DFT results

V_O in a-In-Ga-Zn-O (In:Ga:Zn = 3:1:2), mean over samples by r2SCAN + transition-state theory (remark: a learned potential made the glass; not checked against measurements) => log10 of the defect's diffusivity in cm²/s (charge +2, at 100 °C) -20.0, log10 of the defect's diffusivity in cm²/s (charge +2, at 200 °C) -16.0, log10 of the defect's diffusivity in cm²/s (charge +2, at 300 °C) -13.4, log10 of the defect's diffusivity in cm²/s (charge +2, at 400 °C) -11.6
interstitial H in amorphous In-Ga-Zn oxide (In:Ga:Zn = 1:3:6), 154-atom sample no. 1 by HSE06 (relaxed in HSE06) + transition-state theory with r2SCAN prefactors (remark: a learned potential made the glass; the activation energy is too high, to judge by measurements) => log10 of the defect's diffusivity in cm²/s (charge +1, at 100 °C) -17.4, log10 of the defect's diffusivity in cm²/s (charge +1, at 200 °C) -14.0, log10 of the defect's diffusivity in cm²/s (charge +1, at 300 °C) -11.8, log10 of the defect's diffusivity in cm²/s (charge +1, at 400 °C) -10.3
V_O in a-In-Ga-Zn-O (In:Ga:Zn = 1:1:2), 162-atom cell, configuration 2 by DD-PBE0 + transition-state theory with r2SCAN prefactors (remark: a learned potential made the glass; not checked against measurements) => log10 of the defect's diffusivity in cm²/s (at 100 °C, Fermi level at the conduction band minimum, with trapping at charge 0) -26.1, log10 of the defect's diffusivity in cm²/s (at 200 °C, Fermi level at the conduction band minimum, with trapping at charge 0) -20.6, log10 of the defect's diffusivity in cm²/s (at 300 °C, Fermi level at the conduction band minimum, with trapping at charge 0) -17.0, log10 of the defect's diffusivity in cm²/s (at 400 °C, Fermi level at the conduction band minimum, with trapping at charge 0) -14.5
oxygen vacancy in amorphous gallium–zinc oxide (Ga:Zn atomic ratio 5:1), 174-atom cell, configuration 7 by DD-PBE0 + transition-state theory with r2SCAN prefactors (remark: a learned potential made the glass; not checked against measurements; the highest saddle's energy is only estimated) => log10 of the defect's diffusivity in cm²/s (charge +2, at 100 °C) -19.7, log10 of the defect's diffusivity in cm²/s (charge +2, at 200 °C) -16.0, log10 of the defect's diffusivity in cm²/s (charge +2, at 300 °C) -13.6, log10 of the defect's diffusivity in cm²/s (charge +2, at 400 °C) -12.0